DFT (r2SCAN) predicts that Cd2SiO4 in I4/mmm (on the lattice of Ca2SiO4) has a calculated bandgap of 1.35 eV.